We ran SevenNet-l3i5 (machine-learned potential) on WMnB₈ (P2/m, monoclinic) and found that its softest optical mode frequency at q = 0 (negative if unstable) is 130.2 1/cm.

We ran GGA-PBEsol on InSc4N5 (I4/m) and found that its softest optical mode frequency at q = 0 (negative if unstable) is 166.0 1/cm and its average ε∞ is 10.04.

We ran r²SCAN on SnHfSi2O8 (Cmmm) and found that its softest optical mode frequency at q = 0 (negative if unstable) is 91.45 1/cm.

When a sheet of ZrPtS2Se2 is calculated with r²SCAN, the softest optical mode frequency at q = 0 (negative if unstable) is 69.07 1/cm.

We ran GGA-PBE on HgZnSTe (R3m, rhombohedral) (remark: doubtful: the pseudopotential, basis or grid may have caused an error) and found that its softest optical mode frequency at q = 0 (negative if unstable) is -128.8 1/cm.

When Pb₂ZnS₂Se (Cm, monoclinic) is calculated with PET-OMat-S (machine-learned potential) (remark: doubtful: the cell's symmetry or starting geometry may have kept it from a lower structure), the softest optical mode frequency at q = 0 (negative if unstable) is 22.02 1/cm.

We ran DFT-LDA on 2H-PbI2 (P-3m1) (+3% biaxial strain in the (0001) plane) and found that its softest optical mode frequency at q = 0 (negative if unstable) is 61.15 1/cm.

We ran WC on rocksalt scandium monosulfide ((001) in-plane biaxial strain of +2%, no out-of-plane cell relaxation) and found that its softest optical mode frequency at q = 0 (negative if unstable) is 281.2 1/cm.